First-principles data

GGA-PBEsol gives the band of the wag of NH2 bonded to Al (mixed with the rock of NH2 bonded to Al; Al-N stretch of NH2 bonded to Al; the highest in wavenumber of 4 such; one mode per cell) on AlN(0001), with NH2 on three in four of the top Al atoms and NH3 on the rest (1.0 nm² cell) (remark: the slab has an unscreened polarization field) a harmonic frequency of 745 1/cm.
GGA-PBEsol predicts that the band of the Si-O stretch of O bonded to Si and Zn (mixed with the Zn-O stretch of O bonded to Si and Zn; one mode per cell) at the reacting site before the step Zn-O-H* + HfCl4 → Zn-O-HfCl3* + HCl (earlier: ZnMe2 binds at O-H and loses Me as CH4, then H2O replaces the grafted group's Me with OH, releasing CH4) on SiO2(101) (α-cristobalite, 4.9 single silanols/nm²) (1.6 nm² per periodic cell) (remark: such values missed their lab check in r2SCAN+rVV10) has a harmonic frequency of 1055 1/cm.
r²SCAN gives the (Hf(La)–N(O)) defect complex in A-type La2O3 (charge 0, at a 4-fold site of O, C3v symmetry, local vibrational mode: the 3rd highest of 3, mostly of atoms other than the defect's N, 2-fold degenerate) (remark: its lab check passed, but had no case like this; may lie within the host's longitudinal optical band) a harmonic vibrational frequency of 568 1/cm and a ν̃_harm (¹⁴N → ¹⁵N at the defect's N) of 567 1/cm.
rev-vdW-DF2 gives the band of the Si-Cl stretch of Cl bonded to Si (one mode per cell) at the reacting site after the step SiH3Cl(g) → SiH2Cl* + H* (at the two atoms of one dimer (bare Si and bare Ge)) on bare Si(001)-2×1 (2.4 nm² per periodic cell) (remark: the product may have lower forms) a harmonic frequency of 495 1/cm.
r²SCAN gives B on Ga's site next to In on Ga's site in wurtzite GaN (space group P63mc) (charge +1, C1 symmetry, local vibrational mode: the 3rd highest of 9, mostly of atoms other than the defect's B) a harmonic vibrational frequency of 812 1/cm and a harmonic local-mode frequency with boron-10 substituted for the defect's boron-11 atom of 815 1/cm.
r2SCAN+rVV10 gives the band of the twist of CH2 bonded to C and three Mo (mixed with the twist of CH2 bonded to C and two Mo; one mode per cell) at the reacting site after the step Et* → CH2=CH2* + H* (earlier: Et is adsorbed alone) on bare Mo(110) (1.1 nm² cell) (remark: such values missed their lab check in r2SCAN+rVV10; the product may have lower forms) a harmonic frequency of 868 1/cm and a harmonic frequency with H replaced by D of 619 1/cm.
r2SCAN+rVV10 predicts that the band of the antisymmetric Pt-C stretch of CH bonded to two C and Pt (mixed with the skeletal bend at CH bonded to two C and Pt; one mode per cell) at the reacting site after the step Pt(MeCp)Me3 → C9H15Pt* + H* (Pt(MeCp)Me3 dissociates at a C-H bond of the ring's methyl) on Ir(111), with a quarter layer of O in fcc hollows (2×2) (1.0 nm² cell) (remark: such values missed their lab check in r2SCAN+rVV10; the product may have lower forms) has a harmonic frequency of 301 1/cm and a harmonic frequency with H replaced by D of 277 1/cm.
PBEsol at r2SCAN's lattice predicts that the (Ti(Si)–N(i)) defect complex in 4H-SiC (space group P63mc) (4H polytype, charge +2, Cs symmetry, local vibrational mode: the only one, mainly a stretch of C-N) has a harmonic vibrational frequency of 1510 1/cm.